DFT results

## one N2 molecule on free-standing monolayer 1H-MoS2 with a vacancy of one Mo and all its six S neighbours
HSE06-D3(BJ) on r2SCAN+rVV10 geometries results
remark: r2SCAN+rVV10 missed its lab check on the few such cases measured; the empty opening is metastable; one such state, which may not be the lowest
ΔE<sub>chem</sub> vs free gas: -1.96 eV

## AlSc (Pm-3m), free-standing (100) nanofilm (thickness 1.86 nm), 11 atomic planes, both outermost planes Al, [011] transport at 300 K
PBEsol on rescaled r2SCAN geometries results
remark: not checked against measurements
ballistic conductance per unit width for a Fermi level shift of -0.2 eV: 11.2 G₀/nm
ballistic conductance per unit width for a Fermi level shift of -0.1 eV: 10.7 G₀/nm
ballistic conductance per unit width for a Fermi level shift of +0.1 eV: 8.48 G₀/nm
ballistic conductance per unit width for a Fermi level shift of +0.2 eV: 8.82 G₀/nm